* CH₃NHC(ads) → CH₃NC(ads) + H(ads) on Si-terminated RhSi(011) (MnP type, axes b < a < c): rev-vdW-DF2 (remark: this method missed its lab check) ETS − EIS, with the adsorbed reactant as initial state 1.02 eV
* Al-substituted Pbca ZrO₂ (antipolar orthorhombic), Al/(all cations) = 6.25%, compensating O vacancy site fraction = 1.56%, +2% biaxial strain relative to the polar phase's (111) plane, lowest-energy orientation for this phase, one Zr₃₀Al₂O₆₃ SQS cell: DFT (PBEsol) (remark: not checked against measurements; the polar phase is strongly distorted) energy difference from the polar Pca2_1 film, E − E_film(Pca2_1) 34.2 meV per formula unit
* P2O5-SiO2 glass with an atomic ratio Si:P of 8:1 (model composition Si₃₂P₄O₇₄), reaction P-O + HF → P-F + H-O of one molecule with one P-O bond, at a representative 1.55 Å P–O bond, attacked P coordinated by 4 O, leaving O by 1 P and 1 Si, P–O–Si angle 147°: r2SCAN on r2SCAN+rVV10 geometries (remark: the same calculation in r2SCAN+rVV10 missed its lab check on reaction energies; the glass is a bond-switching model) reaction energy relative to the gas-phase molecule and the pristine glass (negative = exothermic) 0.01 eV
* bare (111)-oriented copper surface, C atom (bonded to 3 H and N; one of 2 alike) of intact adsorbed SiMe3(NMe2), at a coverage of 1.14/nm²: PBEsol ΔSCF on r2SCAN+rVV10 geometries (remark: not checked against measurements) shift in carbon 1s binding energy, after adding the work function of the surface without adsorbate, from that of C bonded to 3 H and one N in N,N-dimethyltrimethylsilylamine vapour -0.78 eV
* amorphous HfO₂ with 6.7 OH per 100 Å² of surface, reaction O-H* + Hf(MeCp)2Me2 → O-Hf(MeCp)2Me* + CH4 (Hf(MeCp)2Me2 = dimethylbis(methylcyclopentadienyl)hafnium), A = 1.19 nm², P = 10 Pa: transition-state theory on optB88-vdW//r2SCAN+rVV10 (remark: r2SCAN+rVV10 missed its lab check on sticking probabilities; a higher saddle may lie on the way; an approximate top, which may be no true saddle; crowded by its periodic images; one patch of a glass that a learned potential made) base-10 logarithm of the per-site net rate in s⁻¹ at 150 °C, assuming no competing reactions 0.5, base-10 logarithm of the per-site net rate in s⁻¹ at 250 °C, assuming no competing reactions 2.1, base-10 logarithm of the per-site net rate in s⁻¹ at 350 °C, assuming no competing reactions 1.4, base-10 logarithm of the per-site net rate in s⁻¹ at 450 °C, assuming no competing reactions 0.8
* N in place of one Si atom in the top plane of the Co/Si-terminated CoSi(100) surface, N relaxes off the site: r2SCAN+rVV10 on rescaled rev-vdW-DF2 geometries (remark: the same calculation in rev-vdW-DF2 missed its lab check on pure metals; the slab may have a lower magnetic state) ΔE_seg (this site minus the equivalent site at 4.4 Å depth) -1.81 eV
* a-Si₃N₄ with 4.3 NH₂/nm² and 4.3 NH/nm², reaction N-H* + MoCp2H2 → N-MoH2(C5H5)* + CpH (MoCp2H2 = bis(cyclopentadienyl)dihydridomolybdenum), A = 1.16 nm², P = 10 Pa: transition-state theory on optB88-vdW//r2SCAN+rVV10 (remark: r2SCAN+rVV10 missed its lab check on sticking probabilities; its edge-sharing tetrahedra may be unusually reactive; one patch of a glass that a learned potential made; the slab has a lower form) base-10 logarithm of the per-site net rate in s⁻¹ at 150 °C, assuming no competing reactions -14.3, base-10 logarithm of the per-site net rate in s⁻¹ at 250 °C, assuming no competing reactions -11.9, base-10 logarithm of the per-site net rate in s⁻¹ at 350 °C, assuming no competing reactions -10.2, base-10 logarithm of the per-site net rate in s⁻¹ at 450 °C, assuming no competing reactions -9.0
* the reaction C2H4* → 2 CH2* on Rh(111): harmonic transition-state theory on r2SCAN+rVV10//rev-vdW-DF2 (remark: the same calculation in rev-vdW-DF2 missed its lab check on barriers; the slab's lower magnetic state isn't used) base-10 logarithm of the forward reaction rate constant in s⁻¹ at 200 °C 0.2, base-10 logarithm of the forward reaction rate constant in s⁻¹ at 300 °C 2.4, base-10 logarithm of the forward reaction rate constant in s⁻¹ at 400 °C 3.9, log10 of the backward rate constant in site⁻¹ s⁻¹ at 300 °C and unit coverages 2.1, log10 of the reactive sticking probability at 300 °C -1.0
* diffusion of the Ru self-interstitial along the Σ9 (221)[1-10] symmetric tilt grain boundary in CsCl-type RuAl: DFT (r2SCAN) (remark: not checked against measurements) energy barrier to migration along [1-10] 0.39 eV
* the reaction Ti(NH3)CpCl3* → Ti(NH3)CpCl2* + Cl* on N/Ti-terminated TiN(100): RPBE//rev-vdW-DF2 (remark: this method puts whole depositions too far uphill) energy change of the surface reaction, each species adsorbed on its own 0.48 eV
* α-quartz SiO2(0001) with 9.7 geminal silanols per nm², etch step (*O)SiF3 + HCl(g) → *OH + SiClF3(g) (HCl breaking the last Si-O back bond; once the site has reacted with 1 HF), 1.44 nm² cell: r2SCAN+rVV10 d(O–H) of the new bond in the product 0.98 angstrom
* wurtzite AlN carrying Be on the cation sublattice at 4.17% site occupancy and O on the anion sublattice at 4.17% site occupancy, 0 GPa, Al₄₆Be₂N₄₆O₂ quasirandom supercell, single configuration: DFT (LDA) (remark: the same calculation in r2SCAN+rVV10 missed its lab check) electromechanical coupling factor kt² 8.4 %
* OSiO* dissociation to SiO* + O* over the Ru/Si-terminated CsCl-type RuSi(110) slab: rev-vdW-DF2 (remark: this method missed its lab check; the surface itself rearranges; a pose that displaces a surface atom is lower) ETS − EIS, with the adsorbed reactant as initial state 1.13 eV
* MoSi2-type ZnTi₂ (I4/mmm): rev-vdW-DF2 shortest Ti-Ti interatomic distance 2.806 angstrom, shortest Ti-Zn interatomic distance 2.757 angstrom, shortest Zn-Zn interatomic distance 2.985 angstrom
* hydrogen interstitial (H_i) in a-InGaZnO₄ quenched at a rate of 270 K/ps, per-site values, averaged: DD-PBE0 (remark: a learned potential made the glass; leaves out levels buried in the valence band, so may be too shallow) filled Kohn-Sham level of H relative to the conduction band minimum, charge -1 -2.96 eV
* ordered Hf₀.₅Zr₀.₅O₂ (Cmmm), point defect Cr_{Hf}: DFT (r2SCAN) local magnetic moment on the Cr atom in charge state +1, within its PAW sphere 1.18 μ_B, local magnetic moment on the Cr atom in charge state 0, within its PAW sphere 1.94 μ_B, local magnetic moment on the Cr atom in charge state -1, within its PAW sphere 2.65 μ_B, local magnetic moment on the Cr atom in charge state -2, within its PAW sphere 3.29 μ_B, local magnetic moment on the Cr atom in charge state -3, within its PAW sphere 3.49 μ_B